Calculated properties

When Fe2Pd7 (Fmmm) is calculated with r2SCAN meta-GGA, the volume magnetization μ0M is 0.81 T and the Fermi-level spin polarization is -44 %.

When C6H4BrClO (P21/c, No. 14) is calculated with HSE06 hybrid DFT, the calculated energy gap is 4.47 eV.

We ran r2SCAN meta-GGA on AlCa2Ge2 (C2/m, No. 12) and found that its calculated energy gap is 0.00 eV.

We ran r2SCAN+rVV10 on V2Te3Se (C2/m, No. 12) and found that its density of states at the Fermi level is 0.48 per eV per atom.

When PtCu2F6 (C2/c, No. 15) is calculated with HSE06 hybrid DFT, the largest sphere-integrated Cu moment magnitude is 0.78 Bohr magnetons.

We ran r2SCAN+rVV10 on Bi6Ca8Sr (R-3, No. 148) and found that its occupation n_6s per Bi atom is 1.8, its centroid of the occupied Bi 6s PDOS (E_VBM = 0) is -10.02 eV, its occupation n_6p per Bi atom is 5.0 and its centroid of the occupied Bi 6p PDOS (E_VBM = 0) is -1.44 eV.

When Sb3Te2 (R-3m, No. 166) is calculated with r2SCAN+rVV10, the heat of formation is -0.05 eV per atom.

When VCo15Ni4 (P4/mmm) is calculated with r2SCAN meta-GGA, the total magnetic moment per atom is 1.38 μB/atom.

We ran r2SCAN meta-GGA on Ru4VSc3 (P4/mmm, No. 123) and found that its G is 78.0 GPa, its Young's modulus (Y) is 204 GPa, its negative ratio of transverse to axial strain is 0.31, its crystallographic density Dx is 7.91 g cm⁻³, its K is 176 GPa and its universal anisotropy index A^U is 0.41.

When RuLaSi3 (I4mm, No. 107) is calculated with r2SCAN meta-GGA, the unscreened plasma frequency is 4.29 eV, the Fermi-surface rms average of vF is 5.84 ×10⁵ m/s, the ρλ is 16.9 ×10⁻¹⁶ Ω m², the lowest Drude plasma frequency is 3.85 eV, the ħω_p (max) is 5.05 eV and the resistivity–mean free path product along the best axis is 12.4 ×10⁻¹⁶ Ω m².

When MgTl2SiS4 (I-42m, No. 121) is calculated with r2SCAN meta-GGA, the electron effective mass m* is 0.32 m_0.

When SnNa2GeSe4 (Pmn21, No. 31) is calculated with r2SCAN+rVV10, the E_hull is 56 meV per atom, the cohesive energy per atom is 3.32 eV per atom, the crystallographic density Dx is 4.07 g cm⁻³ and the E_form (SOC) is -0.739 eV per atom.

When GaNi2Y2 (Immm, No. 71) is calculated with r2SCAN meta-GGA, the electric field gradient Vzz at Y is 4.90 ×10²¹ V/m², the Y-site field-gradient asymmetry parameter is 0.34, the electric field gradient Vzz at Ni is 5.42 ×10²¹ V/m², the Ni-site field-gradient asymmetry parameter is 0.07, the magnitude of e²qQ/h at the Ni site is 21.2 MHz and the highest-frequency Ni NQR line is 10.6 MHz.

We ran r2SCAN+U on FeAgO3 (R-3, No. 148) and found that its local magnetic moment on Ag is -0.56 Bohr magnetons, its local magnetic moment on Fe is 3.71 Bohr magnetons and its local magnetic moment on O is -0.17 Bohr magnetons.

When Mg5Ca2P3N2 (I4/mmm, No. 139) is calculated with r2SCAN meta-GGA, the average Bader volume of Ca is 13.6 Å^3, the average Bader volume of Mg is 5.5 Å^3, the average Bader volume of P is 36.3 Å^3 and the average Bader volume of N is 18.5 Å^3.

When Ti3Nb2Ir (Cmmm) is calculated with r2SCAN meta-GGA, the calculated Eg (with SOC) is 0.00 eV.